When a film, in (001) orientation, of LaC2 (~13 Å thick) is calculated with PBEsol+D3, the work function is 4.08 eV.
When a two-dimensional (2D) nanosheet of rhombohedral TaSTe [R3m, no. 160] (thickness of 5 layers) is calculated with PBE+D3(BJ) (remark: doubtful), the work function is 4.15 eV.
When monoclinic Hf2ZrTiO8 [P2/m, no. 10] is calculated with HSE06, the computed band gap is 3.89 eV.
When a CsCl-type ScRh(110) slab (11.3 Å slab) is calculated with r2SCAN, the work function is 3.99 eV.
As measured, ZnO (P63mc) has an electron affinity of 4.2 eV. When a cubic ZnO(110) slab [F-43m, no. 216] (9.7 Å slab) is calculated with AM05, the electron affinity is 4.78 eV.
When the (001) surface of GdN [Fm-3m] (5.0 Å film) is calculated with PBE, the net magnetic moment is 3.50 μB/atom.
When the neutral C interstitial (C_i) in hexagonal close-packed Y (calculated in a cell of 36 atoms) is calculated with PBEsol, the density of states within about 0.4 eV of the Fermi level is 1.604 states/eV per atom.
We ran PBEsol on a tetragonal LaNiBN(100) slab [P4/nmm, no. 129] (5.6 Å slab) and found that its density of states within about 0.2 eV of the Fermi level is 0.503 states/eV per atom.
When a two-dimensional (2D) nanosheet of monoclinic SnGeS2Se2 [P2/m, no. 10] (thickness of 3 layers) is calculated with r²SCAN+D3(BJ), the computed smallest direct gap is 0.581 eV.
We ran PBE on the (11-20) surface of PtAu [P-6m2] (6.9 Å film) and found that its work function is 5.06 eV.
When the (100) surface of WP2 [C2/m] (3.7 Å film) is calculated with PBEsol, the surface energy is 1.76 J/m2.
We ran r2SCAN on a hexagonal Co3Ge2(11-20) slab [P-6m2, no. 187] (7.9 Å slab) (remark: doubtful) and found that its work function is 4.74 eV.